DFT results

Compound & Symmetry & Method & Average DOS within approximately ±0.2 eV of the Fermi level [states/eV per atom] & Fermi velocity averaged over the Fermi surface [10⁵ m/s] & DOS spin polarization near E$_F$ [%] & Maximum site-projected spin moment [μB] \\
\hline
tetragonal TaZrCrRu & P4mm & OFR2 & 0.593 & 4.429 & -40.90 & 0.863 \\